| compound | symmetry | system | theory | remark | result |
|---|---|---|---|---|---|
| tetragonal SrCuO2 | - | +4.5% [110]/[001] shear strain | vdW-DF-cx | - | minimum optical phonon frequency ω_min at the Γ point (imaginary modes negative) 140.8 1/cm |
| SnGe3C2 | Cm | at 4 GPa | SevenNet-0 (machine-learned potential) | doubtful: it relaxed to a cell whose proportions differ from the given one's by over 8% | minimum optical phonon frequency ω_min at the Γ point (imaginary modes negative) 56.61 1/cm |
| TiAgGa2 | P4/mmm | on the lattice of ZrAgGa2 | MACE-MPA-0 (machine-learned potential) | - | minimum optical phonon frequency ω_min at the Γ point (imaginary modes negative) 61.54 1/cm |
| trigonal Al2TaC3 | P-3m1 | biaxially strained by +1% in the (10-10) plane | PBEsol | - | minimum optical phonon frequency ω_min at the Γ point (imaginary modes negative) 58.03 1/cm |
| trigonal Pt2ZnGa2 | P-3m1 | - | PET-OMat-S (machine-learned potential) | - | minimum optical phonon frequency ω_min at the Γ point (imaginary modes negative) 80.34 1/cm |
| BeCdZn2S4 | Amm2 | - | r2SCAN | - | minimum optical phonon frequency ω_min at the Γ point (imaginary modes negative) 50.11 1/cm; average electronic part of the relative permittivity 5.347; n∞ (orientational average) 2.312 |
| trigonal RbAg3Te2 | P-3m1 | - | LDA | - | minimum optical phonon frequency ω_min at the Γ point (imaginary modes negative) 39.39 1/cm; average electronic part of the relative permittivity 6.806; n∞ (orientational average) 2.609; extraordinary minus ordinary refractive index -0.195 |
| orthorhombic GeTiO4 | Cmmm | fixed GeSiO4 cell | r2SCAN | - | minimum optical phonon frequency ω_min at the Γ point (imaginary modes negative) -129.6 1/cm |
| rhombohedral Pb3ZnSe2Te2 | R3m | - | PBEsol | - | minimum optical phonon frequency ω_min at the Γ point (imaginary modes negative) 11.75 1/cm |
| monoclinic Al2Cu2S2TeSe | Cm | - | PBEsol | - | minimum optical phonon frequency ω_min at the Γ point (imaginary modes negative) 25.51 1/cm |
| macedonite (PbTiO3) | - | uniaxial strain ε = +1% along [100] | r2SCAN | - | minimum optical phonon frequency ω_min at the Γ point (imaginary modes negative) 97.50 1/cm |
| beta-V2O5 | P2_1/m | biaxially strained by -2.4% in the (001) plane | HSE06+D3(BJ) | - | minimum optical phonon frequency ω_min at the Γ point (imaginary modes negative) 95.65 1/cm |
| monoclinic InAlSe2 | C2/c | - | PET-OMat-S (machine-learned potential) | - | minimum optical phonon frequency ω_min at the Γ point (imaginary modes negative) 31.23 1/cm |
| YPd2Al | P63/mmc | - | r2SCAN | - | minimum optical phonon frequency ω_min at the Γ point (imaginary modes negative) 74.79 1/cm |
| tetragonal Sc4GaN5 | I4/m | - | PET-OMat-S (machine-learned potential) | - | minimum optical phonon frequency ω_min at the Γ point (imaginary modes negative) 61.03 1/cm |
| Ag3As11 | Cm | +1% biaxial strain in the (001) plane | PBEsol | - | minimum optical phonon frequency ω_min at the Γ point (imaginary modes negative) 38.35 1/cm |